First-principles data

| crystal | space group | theory | elastic constant C33 [GPa] | elastic constant C44 [GPa] | elastic constant C66 [GPa] | experiment |
|---|---|---|---|---|---|---|
| α-Sc | - | revPBE | 78.5 | 33.6 | 28.9 | C33 = 105.1 GPa (α, close-packed hexagonal, single crystal, 300 K), C44 = 27.7 GPa (single crystal), C66 = 26.8 GPa (hcp, single crystal, 298 K) |
| rutile TiO2 | P42/mnm | PBE+D3 | 484 | 118 | 226 | C33 = 481.9 GPa (rutile), C44 = 124.43 GPa (rutile, single crystal, 298 K), C66 = 194.77 GPa (rutile, single crystal, 298 K) |
| diopside (MgCaSi₂O₆) | - | rVV10 | 259 | 77.6 | 72.7 | - |
| α-Bi₂Mg₃ | - | revTPSS | 71.6 | 16.5 | 14.5 | - |